DFT results

Formula  Symmetry  Case  Functional  Result
PbPtAs$_{2}$  R3m  at 4 GPa  r2SCAN meta-GGA  average DOS within approximately ±0.2 eV of the Fermi level 0.423 states/eV per atom; average electron speed at the Fermi level 6.439 10⁵ m/s
GeSiCSn  Pmm2  -  DFT (PBE)  average DOS within approximately ±0.2 eV of the Fermi level 0.291 states/eV per atom; average electron speed at the Fermi level 7.914 10⁵ m/s
Fe$_{3}$CoPd$_{3}$  Cm  on the lattice of Fe3CoNi3  DFT (PBEsol)  average DOS within approximately ±0.2 eV of the Fermi level 1.199 states/eV per atom; spin polarization near E$_{F}$ -0.55 %; highest spin magnetic moment among all atomic sites 2.354 Bohr magnetons
FeCo$_{2}$Pt  Pmm2  +2.4% uniaxial strain along [010], other dimensions held  AM05  average DOS within approximately ±0.2 eV of the Fermi level 0.941 states/eV per atom; spin polarization near E$_{F}$ -60.02 %; highest spin magnetic moment among all atomic sites 2.767 Bohr magnetons
SnSiSe$_{4}$  F$\bar{4}$3m  -  DFT (PBE)  average DOS within approximately ±0.2 eV of the Fermi level 1.855 states/eV per atom
Si$_{2}$GeC  P$\bar{4}$m2  -1.6% uniaxial strain along [110]  DFT-LDA  average DOS within approximately ±0.2 eV of the Fermi level 0.222 states/eV per atom; average electron speed at the Fermi level 5.362 10⁵ m/s; strain energy 1.756 meV/atom; applied uniaxial stress (σ > 0 for tension) -2.342 GPa
Co$_{2}$PtNi  C2/m  +2.4% biaxial strain in the (001) plane  DFT (PBE)  average DOS within approximately ±0.2 eV of the Fermi level 1.116 states/eV per atom; average electron speed at the Fermi level 2.991 10⁵ m/s; spin polarization near E$_{F}$ -67.39 %; highest spin magnetic moment among all atomic sites 1.844 Bohr magnetons
WP  P$\bar{6}$m2  -  DFT (PBEsol)  average DOS within approximately ±0.2 eV of the Fermi level 0.379 states/eV per atom; average electron speed at the Fermi level 6.872 10⁵ m/s